HSE06 gives BaSr₄Au₂O₈ (I4/mmm, No. 139) a calculated lowest direct bandgap of 3.02 eV.
r²SCAN predicts that YRh₄Ge₆ (I4̄2m, No. 121) has an atomic volume of 17.5 Å³ per atom.
HSE06 gives Sc₂TeSe₂ (Immm, No. 71) a calculated band gap of 1.37 eV.
derived from HSE06, and from the study of doping limits (r2SCAN, against HSE06's band edges) gives LaAs₂P₃ (P2₁/m, No. 11) a width of the Fermi-level window between the doping limits of 1.67 eV.
r²SCAN predicts that Ru₂P (diruthenium phosphide) (Pnma, No. 62) has a ΔE_f of -0.44 eV atom⁻¹.
r²SCAN predicts that KSi₂N₃ (Cmc2₁, No. 36) has an atomic volume of 11.2 Å³ per atom.
r²SCAN predicts that LiSr₂NiN₂ (P4₂/mnm, No. 136) (remark: with most of the surface rearranged) has a weighted surface energy γ̄ (Wulff shape) of 0.74 J m-2, a crystal elongation from the Wulff construction of 1.03 and a 5 nm particle formation energy of -0.517 eV atom⁻¹.
r²SCAN predicts that AgAsTeO₆ (P312, No. 149) has a ρ_calc of 5.82 g/cm3, an energy above the convex hull of competing phases of -26 meV per atom and an E_coh of 3.77 eV atom⁻¹.
r²SCAN gives ThPd₂Ge₂ (I4/mmm, No. 139) a magnetic moment per atom of 0.00 Bohr magnetons per atom.
r²SCAN predicts that CeNiAl (P6̄2m, No. 189) has a ΔE_f of -0.55 eV atom⁻¹.
r²SCAN predicts that the (1 0 0) tetragonal strontium hafnium oxide surface (I4/mcm, No. 140) has a surface formation energy of 1.38 J m-2.
r²SCAN predicts that Nb₃S₄ (P6₃/m, No. 176) has a ρ_calc of 4.95 g/cm3, an energy above the convex hull of competing phases of -21 meV per atom, an E_coh of 5.75 eV atom⁻¹ and a DOS(E_F) of 0.48 per eV per atom.
r²SCAN gives the (0001) Fe₃GaSn₂ surface (P6/mmm, No. 191) a surface formation energy of 1.19 J m-2.
DD-r2SCANH with spin-orbit coupling gives Ag2HgSiSe4 (I-42m) a calculated band gap of 0.90 eV.
r²SCAN gives a single antimony impurity atom in Co₁₃Ga₃ (Amm2, No. 38) a dilute heat of solution of Sb of 1.00 eV, a Sb dissolution enthalpy under solute-saturated conditions of 1.19 eV and a ΔV_rel(Sb) of 7.4 Å³.
PBEsol gives FeSi-type cobalt monosilicide an atomic volume of 10.6 Å³ per atom.